Simulation summary

Q: What does r²SCAN give for Ce2H4Se in R-3m?
A: The first-neighbor distance r(Ce–H) is 2.31 Å and the first-neighbor distance r(H–Se) is 3.05 Å.

Task: estimate the r²SCAN result for CaNiN in P4/mmm.
Answer: first-neighbor distance r(Ni–N) 1.76 Å and first-neighbor distance r(Ca–N) 2.52 Å